Computed values

At the BEEF-vdW level, TlCuSe in P63/mmc shows a formation energy from the elements of -0.28 eV atom⁻¹. Experiment gives TlCuSe (P4/nmm) a formation enthalpy of -80.5 kJ/mol (298 K, EMF). According to PET-OMAD-S+D3(BJ) (machine-learned potential), ordered AgZnAl0.5Ga0.5S3 in P1 has a formation energy from the elements of -0.73 eV atom⁻¹. At the PET-MAD-S 1.6 (machine-learned potential) level, scandium molybdenum nitride (ScMoN2) in Pmm2 shows a formation energy from the elements of -1.24 eV atom⁻¹. According to SevenNet-l3i5 (machine-learned potential), AlLa4SbSe2 in P2/m has a formation energy from the elements of -1.36 eV atom⁻¹.